Si: the Si(001) surface with 1 B and 2 Ga added, structure cbd3f9 by DFT (r2SCAN) → E − E_start -0.15 eV